First-principles data

When MgWRh2 (P4/mmm) (+1.5% biaxial strain in the (100) plane) is calculated with PBEsol+DMFT, the max. long-lived d moment (PM state) is 0.037 μB, the maximum equal-time d-shell moment is 1.179 μB and the mass enhancement m*/m is 1.064.
We ran HSE06 on ordered Ga0.75Al0.25N (R3m, no. 160) and found that its unit-cell parameter a is 3.157 Å, its lattice parameter c is 30.94 Å, its density is 5.449 g/cm3, its average nearest-neighbour interatomic distance is 1.922 Å, its d_min(Ga–first shell) is 1.938 Å and its longest Ga–neighbour distance in the first coordination sphere is 1.959 Å.
We ran PBEsol on SnPbHgO2Cl2 (Cm, no. 8) and found that its orientationally averaged effective hole mass (harmonic average) is 1.151 mₑ, its G_VRH is 13.89 GPa, its Hill-averaged Young's modulus is 35.87 GPa, its maximum zone-centre phonon frequency ω_max of the modelled cell is 528.9 cm^-1, its Poisson's ratio (Hill) is 0.291 and its isotropic aggregate V_P is 2.587 km s⁻¹.
We ran PBEsol on BaSnZr2O6 (Imm2) and found that its E_form is -2.94 eV per atom.
When barium erbium bismuth oxide (Ba2ErBiO6) (Fm-3m, no. 225) is calculated with MACE-MPA-0 (machine-learned potential), the G_VRH is 67.09 GPa, the Hill-averaged Young's modulus is 167.0 GPa, the elastic stiffness constant C11 is 229.3 GPa, the elastic stiffness constant C12 is 48.58 GPa, the elastic stiffness constant C44 is 54.89 GPa and the Poisson's ratio (Hill) is 0.244.
When ordered Mg0.75Zn0.25O (Pmmm, no. 47) (under uniaxial strain of -3% in the [010] direction, other dimensions fixed) is calculated with r²SCAN, the E(ε) − E(0) is 9.407 meV per atom and the uniaxial normal stress (compression negative) is -10.98 GPa.
When In2Al2NP3 (Pmm2, no. 25) is calculated with HSE06 (remark: without LO-TO splitting), the ω_max(Γ) is 649 cm^-1.
When Pb2Sn2SSe3 (Pmm2, no. 25) (uniaxially strained by -1.5% along [010]) is calculated with PET-OMat-S (machine-learned potential), the atomic volume is 28.0 Å³ per atom.
When rock salt indium(II) selenide (Fm-3m, no. 225) is calculated with r2SCAN-L, the atomic volume is 25.6 Å³ per atom.
When the Zr-Zn-Al compound ZrZnAl2 (P4/mmm, no. 123) is calculated with optB88-vdW, the lowest zone-center optical phonon frequency (negative if imaginary) is 137.4 cm^-1.
We ran PBEsol on iron indium germanide (Fe2InGe) (Fm-3m, no. 225) (remark: not the ground state) and found that its net spin moment is 0.76 μB/atom.
When the Ti-Rh-Cu-Pb compound TiRhCuPb (F-43m, no. 216) is calculated with BEEF-vdW, the atomic volume is 16.8 Å³ per atom.